DFT results

According to r2SCAN on r2SCAN+rVV10 geometries, intact adsorbed MoOCl4 on clean RuAl(110) (surface concentration Γ = 1.00 nm⁻²) (remark: at best metastable, as a reacted form is lower) has a work function with the adsorbate of 5.44 eV.
According to r2SCAN+rVV10, a free-standing (001) film of 6 cation layers cut from tetragonal (P42/nmc) ZrO2 (indexed on a 3.6 × 3.6 × 5.2 Å cell, with 1 × (O replaced by 2 F) on each face per 26 Å² cell) (remark: not checked against measurements; the film left that phase as it relaxed, and what it became depends on the search) has a spacing between cation layers 1 and 2 (counted from the surface, mean of both faces) of 2.644 Å, a spacing between cation layers 2 and 3 (counted from the surface, mean of both faces) of 2.640 Å and a spacing between cation layers 3 and 4 (counted from the surface, mean of both faces) of 2.638 Å.
At the rev-vdW-DF2 level, CH adsorbed on Cu(111) (periodic surface cell of 0.9 square nanometres) (remark: the surface itself rearranges; at best metastable in rev-vdW-DF2) shows a work function (8.9 per nm²) of 4.13 eV and a mean Bader charge per adsorbate (8.9 per nm²) of -0.60 e.
At the r2SCAN level, Ta at an interstitial site in 4H-carborundum (4H polytype, charge +1, atom: Ta with 6 C at 2.12 to 2.47 Å and 6 Si at 2.26 to 2.65 Å, part of the defect) shows a Bader charge of Ta (ground state) of 0.69 e.
At the r2SCAN level, an O atom (bonded to 1 In, 1 Ga and 1 Zn; 2.67 Å from the defect) at an O vacancy holding one H (charge -1; as H on metal; the missing O was bonded to 1 In, 1 Ga and 2 Zn; nearest metals Zn at 1.9 Å, Zn at 2.1 Å, In at 2.7 Å, Ga at 2.7 Å and Zn at 3.1 Å) in InGaZnO4 in the amorphous phase (remark: such values missed their lab check; a learned potential made the glass; metals trap two of the electrons, and in HSE06 such forms are almost never as stable as charge +1) shows a quadrupole coupling C_Q of ¹⁷O of 4.96 MHz and a field-gradient asymmetry η of 0.08.
According to RPBE//r2SCAN+rVV10, the reaction 1/2 F2(g) → F(surface) on initially bare GaN(10-10), after adsorbing 2.0 F per nm² (0.99 nm² cell) (remark: not checked against measurements) has a mean reaction energy (from zero up to this coverage) of -2.54 eV.
At the r2SCAN+rVV10 level, SiH2Cl2/α-cristobalite SiO2(101), surface groups: 2.4 OSiMe3 nm⁻² + 2.4 OH nm⁻² (non-dissociative adsorption, θ = 0.61 nm⁻²) (remark: distant slab atoms move, so it may depend on the cell's size; one of several forms of this termination) shows a net Bader charge on the adsorbate of 0.00 e and a vacuum level shift on adsorption of 0.23 eV.
At the LAK on r2SCAN geometries level, an O atom (bonded to 1 Ga and 3 Zn; 3.40 Å from the defect) at an O vacancy (charge 0; the missing O was bonded to 1 In and 2 Zn; nearest metals In at 1.8 Å, Zn at 1.8 Å, Zn at 2.2 Å, Zn at 2.8 Å and In at 3.4 Å) in amorphous In-Ga-Zn oxide (In:Ga:Zn = 1:1:2) (remark: such values missed their lab check; a learned potential made the glass) shows a quadrupole coupling C_Q of ¹⁷O of 2.96 MHz.